HSE run on D022 tantalum trialuminide, zirconium substitutional on tantalum (Zr_Ta), 20% Zr finished: average DOS within approximately ±0.4 eV of the Fermi level = 0.176 states/eV per atom
MVS run on Ba2Pt4InSn [P-3m1], neutral Pt vacancy (next to 3 In and 3 Pt), 32-atom cell finished: average DOS within approximately ±0.4 eV of the Fermi level = 0.457 states/eV per atom
GGA-PBEsol run on C54 titanium disilicide [Fddd], iron substitutional on titanium (Fe_Ti), 1 in 12 finished: average DOS within approximately ±0.4 eV of the Fermi level = 0.362 states/eV per atom
r2SCAN+SOC run on Sn7Ge2Si5 [Imm2], Al substituting for Sn (site 6 of 7), 1 in 14 finished: average DOS within approximately ±0.4 eV of the Fermi level = 0.122 states/eV per atom
r2SCAN+rVV10 run on MnFe2Co9 [P4/mmm], Ni substituting for Fe, 25% Ni finished: average DOS within approximately ±0.4 eV of the Fermi level = 0.715 states/eV per atom, spin polarization around the Fermi energy = -62.76 %, M_tot per cell = 49.01 Bohr magnetons, maximum spin magnetic moment on a single atom = 3.617 Bohr magnetons
r²SCAN run on orthorhombic nickel germanide (010) [Pnma], 5.1 Å film finished: average DOS within approximately ±0.4 eV of the Fermi level = 0.521 states/eV per atom
r²SCAN run on ordered Sc3In0.5Ga0.5 [P4/mmm], neutral vacant gallium site (Va_Ga), 32-atom cell (remark: doubtful: the average over energy may be far from the value at the Fermi level itself, and can even change the other way) finished: average DOS within approximately ±0.4 eV of the Fermi level = 1.417 states/eV per atom
LDA run on Al2ScSi [P4/mmm] finished: average DOS within approximately ±0.4 eV of the Fermi level = 0.408 states/eV per atom
GGA-PBEsol run on C15 lanthanum dialuminide finished: average DOS within approximately ±0.4 eV of the Fermi level = 0.632 states/eV per atom
r2SCAN+D3(BJ) run on WC-type molybdenum mononitride, zinc substitutional on molybdenum (Zn_Mo), 5.56% Zn finished: average DOS within approximately ±0.4 eV of the Fermi level = 0.493 states/eV per atom
PBEsol+U run on Ti2ScBa3O9 [P-3m1] finished: average DOS within approximately ±0.4 eV of the Fermi level = 0.530 states/eV per atom, spin polarization around the Fermi energy = -20.13 %, maximum spin magnetic moment on a single atom = 0.123 Bohr magnetons
optPBE-vdW run on Sn3InCuAu [P3m1] finished: average DOS within approximately ±0.4 eV of the Fermi level = 0.385 states/eV per atom
r²SCAN run on AgFe11Ge4 [P-43m] finished: average DOS within approximately ±0.4 eV of the Fermi level = 0.642 states/eV per atom, spin polarization around the Fermi energy = -43.17 %, maximum spin magnetic moment on a single atom = 2.815 Bohr magnetons
LDA run on TaHf2Ca3N6 [C2/m] finished: average DOS within approximately ±0.4 eV of the Fermi level = 0.158 states/eV per atom
r2SCAN+SOC run on In3Pd2 [P-3m1], thallium substitutional on indium (Tl_In) (11-fold site), 1 in 27 finished: average DOS within approximately ±0.4 eV of the Fermi level = 0.258 states/eV per atom
HISS run on NbPt12Al3 [P4/mmm], neutral Pt vacancy (site 1 of 5), 32-atom cell finished: average DOS within approximately ±0.4 eV of the Fermi level = 0.318 states/eV per atom